{"compound": "2H-SnS2", "space_group": "P-3m1", "system": "+1.6% biaxial strain in the (10-10) plane, other dimensions held", "method": "DFT (LDA)", "energy relative to the unstrained cell [meV/atom]": 2.859, "mean in-plane stress, positive in tension [GPa]": 1.415}
{"compound": "CaO6SeSn", "space_group": "P312, no. 149", "method": "SevenNet-0 (machine-learned potential)", "bulk modulus [GPa]": 97}
{"compound": "CaB2ZrO6", "space_group": "R-3c", "method": "MACE-MPA-0 (machine-learned potential)", "remark": "without LO-TO splitting", "highest zone-center phonon frequency [cm-1]": 1171}
{"compound": "HfO4Sn", "space_group": "P-421m, no. 113", "system": "superlattice with 2/2 periodicity", "method": "DFT (PBEsol)", "volume [Å³/atom]": 12}
{"compound": "rock-salt SeSr", "space_group": "Fm-3m, no. 225", "method": "HSEsol", "calculated band gap [eV]": 3.0, "experiment": "band gap = 3.81 eV (NaCl type, single crystal, 2 K, indirect, X conduction band to Γ valence band)"}
{"compound": "LuScCu4O8", "space_group": "I-4", "method": "HISS", "volume [Å³/atom]": 10}
{"compound": "hawleyite (CdS)", "system": "-0.75% strain applied along the [111] axis", "method": "PET-OMAD-S (machine-learned potential)", "energy relative to the unstrained cell [meV/atom]": 0.265, "uniaxial stress, positive in tension [GPa]": -0.467}
{"compound": "ScPdNi4", "space_group": "F-43m", "method": "HSEsol", "density of states within about 0.4 eV of the Fermi level [states/eV per atom]": 0.684}
{"compound": "InGaNAs", "space_group": "R3m", "system": "-2% biaxial strain in the (0001) plane", "method": "DFT (r2SCAN)", "lattice constant a [Å]": 3.664, "lattice constant c [Å]": 38.23, "density [g/cm³]": 6.130, "mean distance to the nearest neighbour [Å]": 2.183, "shortest distance from In to its first shell of neighbours [Å]": 2.146, "longest distance from In to its first shell of neighbours [Å]": 2.207}
{"compound": "Ge2Si2TaW", "space_group": "Cm, no. 8", "method": "optB88-vdW", "density of states within about 0.2 eV of the Fermi level [states/eV per atom]": 0.253}
{"compound": "Au3Cu", "space_group": "Pm-3m, no. 221", "system": "(110) in-plane biaxial strain of +1%", "method": "DFT (PBEsol)", "calculated band gap [eV]": 0.0, "experiment": "unstrained Au3Cu (ordered L1_2, Pm-3m): band gap = 0 eV (metallic, no gap)"}
{"compound": "Ca2ThTe4", "space_group": "Cmmm", "method": "WC", "hole mass (harmonic mean over directions) [m_e]": 1.004}
{"compound": "CoNZn3", "space_group": "P4/mmm, no. 123", "method": "TM", "volume [Å³/atom]": 12}
{"compound": "Pt3WZn2", "space_group": "P4/mmm, no. 123", "method": "DFT (PBEsol)", "remark": "without LO-TO splitting", "highest zone-center phonon frequency [cm-1]": 209}
{"compound": "Ag2InO4", "space_group": "I41/a, no. 88", "method": "optB88-vdW", "remark": "doubtful: it includes the strain energy of another functional's geometry", "formation energy [eV/atom]": -0.8}
{"compound": "Cd5SeTe4", "space_group": "R3m", "system": "-3% biaxial strain in the (0001) plane", "method": "PET-OMat-S (machine-learned potential)", "lowest optical phonon at the zone centre (negative if imaginary) [cm⁻¹]": 20.34}